Compound	System	Functional	Remark	Result
hydroxylated alpha-phase Al2O3 (0001) with 15.3 × 10¹⁴ bridging OH groups per cm²	surface Al atom (bonded to 5 O; 1.4 Å below the adsorbate-free surface's top heavy atom) beside intact adsorbed TaCl5, adsorbate coverage of 0.73 per nm²	HSE06 ΔSCF on r2SCAN+rVV10 geometries	its lab check passed, but had no case like this; its calibration, in a metal, may not carry over; a bond of the surface opens	Al 2p3/2 BE (vs. E_vac of the adsorbate-free surface, one-point calibration to experiment) 77.89 eV
bare AlN(10-10)	surface Al atom (bonded to 3 N, and to O of the adsorbate; level with the adsorbate-free surface's top heavy atom; Al-N 1.84 to 1.89 Å, Al-adsorbate O 1.83 Å) beside reacted acetic acid (split into C2H3O2 (on Al) and H (on N)), coverage 1.08 per nm²	r2SCAN ΔSCF on r2SCAN+rVV10 geometries	its lab check passed, but had no case like this; its calibration, in a metal, may not carry over; other products may be lower	Al 2p3/2 BE (vs. E_vac of the adsorbate-free surface, one-point calibration to experiment) 78.60 eV
Si(100)-(2×1), with one H on each dimer atom	Al atom (in C4H10Al; bonded to 2 C, and to Si of the surface) of the adsorbed product of the step Si-H* + AlEt3 → Si-AlEt2* + C2H6, coverage 0.85 per nm²	HSE06 ΔSCF on r2SCAN+rVV10 geometries	its lab check passed, but had no case like this; its calibration, in a metal, may not carry over; the product may have lower forms	Al 2p3/2 BE (vs. E_vac of the adsorbate-free surface, one-point calibration to experiment) 77.88 eV
bare RuAl (110) substrate	surface Al atom (bonded to 6 Ru and 3 Al, and to Zn of the adsorbate; 0.1 Å below the adsorbate-free surface's top heavy atom; one of 2 alike) beside intact adsorbed ZnEt2, adsorbate coverage of 1.00 per nm²	r2SCAN ΔSCF on r2SCAN+rVV10 geometries	its lab check passed, but had no case like this; its calibration, in a metal, may not carry over; at best metastable, as a reacted form is lower	BE(Al 2p3/2) relative to the Fermi edge with single-line experimental calibration 71.57 eV
bare NiAl(110)	surface Al atom (bonded to 6 Ni and 2 Al, and to 2 F of the adsorbate; 0.2 Å above the adsorbate-free surface's top heavy atom) beside reacted XeF2 (split into Xe (with no bond to the surface) and 2 × F (on Al)), coverage 1.08 per nm²	r2SCAN ΔSCF on r2SCAN+rVV10 geometries	its lab check passed, but had no case like this; its calibration, in a metal, may not carry over; other products may be lower	BE(Al 2p3/2) relative to the Fermi edge with single-line experimental calibration 73.62 eV
adsorbate-free Ru(0001)	Al atom (in CH3Al; bonded to C, and to 3 Ru of the surface) of reacted AlHMe2 (split into CH4Al (on Ru) and CH3 (on Ru)), adsorbate coverage of 0.99 per nm²	RPBE ΔSCF on r2SCAN+rVV10 geometries	its lab check passed, but had no case like this; its calibration, in a metal, may not carry over; other products may be lower	BE(Al 2p3/2) relative to the Fermi edge with single-line experimental calibration 72.27 eV
adsorbate-free Al(111)	surface Al atom (bonded to 8 Al, and to Mo of the adsorbate; level with the adsorbate-free surface's top heavy atom; one of 2 alike) beside the adsorbed product of the step MoCl5 → MoCl4* + Cl*, adsorbate coverage of 0.91 per nm²	RPBE ΔSCF on r2SCAN+rVV10 geometries	its lab check passed, but had no case like this; the product may have lower forms	BE(Al 2p3/2) relative to the Fermi edge with single-line experimental calibration 72.57 eV; aluminum 2p3/2 core-electron binding energy shift (ΔCEBE) from the same level in the substrate -0.07 eV
0.25 ML O(fcc)/Ir(111)-(2×2)	Al atom (in CH3AlCl; bonded to Cl and C, and to O and 2 Ir of the surface) of reacted AlMe2Cl (split into CH3AlCl (on Ir and O) and CH3 (on O)), adsorbate coverage of 0.98 per nm²	RPBE ΔSCF on r2SCAN+rVV10 geometries	its lab check passed, but had no case like this; its calibration, in a metal, may not carry over; other products may be lower	BE(Al 2p3/2) relative to the Fermi edge with single-line experimental calibration 73.45 eV
adsorbate-free Cu(111)	Al atom (in C4H13AlN; bonded to 2 H and N, and to 3 Cu of the surface) of reacted AlH3(NEtMe2) (split into C4H13AlN (on Cu) and H (on Cu)), adsorbate coverage of 1.14 per nm²	PBEsol ΔSCF on r2SCAN+rVV10 geometries	its lab check passed, but had no case like this; its calibration, in a metal, may not carry over; other products may be lower	BE(Al 2p3/2) relative to the Fermi edge with single-line experimental calibration 72.96 eV
F-terminated amorphous SiO2 (4.1 F nm⁻²)	Al atom (in CH3AlCl; bonded to C and Cl, and to 2 O of the surface) of reacted AlMe2Cl (split into CH3AlCl (on O) and CH3 (on Si)), adsorbate coverage of 0.69 per nm²	r2SCAN ΔSCF on r2SCAN+rVV10 geometries	its lab check passed, but had no case like this; one small patch, and a learned potential made the glass; the surface is metastable, as it has a lower form; its calibration, in a metal, may not carry over; other products may be lower	Al 2p3/2 BE (vs. E_vac of the adsorbate-free surface, one-point calibration to experiment) 80.41 eV
bare C54-TiSi2(001)	Al atom (bonded to 3 C, and to Si and 2 Ti of the surface) of intact adsorbed AlMe3, coverage 0.64 per nm²	PBEsol ΔSCF on r2SCAN+rVV10 geometries	its lab check passed, but had no case like this; the thin slab distorts; the surface is metastable, as it has a lower form; its calibration, in a metal, may not carry over; a bond of the surface opens	BE(Al 2p3/2) relative to the Fermi edge with single-line experimental calibration 73.43 eV
NH2- and NH-covered beta-phase Si3N4(0001) (6.0 and 6.0 per nm², respectively)	Al atom (in C2H6Al; bonded to 2 C, and to 3 N of the surface) of the adsorbed product of the step N-H* + AlMe3 → N-AlMe2* + CH4, adsorbate coverage of 0.67 per nm²	HSE06 ΔSCF on r2SCAN+rVV10 geometries	its lab check passed, but had no case like this; its calibration, in a metal, may not carry over; the product may have lower forms	Al 2p3/2 BE (vs. E_vac of the adsorbate-free surface, one-point calibration to experiment) 76.62 eV
gaseous chlorodimethylaluminium dimer ([AlMe2Cl]2)	Al atom (bonded to 2 C and 2 Cl; one of 2 alike), free gas-phase molecule	RPBE ΔSCF on r2SCAN+rVV10 geometries	its lab check passed, but lacked some of these elements; its calibration, in a metal, may not carry over	Al 2p3/2 CEBE (vs. vacuum, calibrated to one measured line) 79.93 eV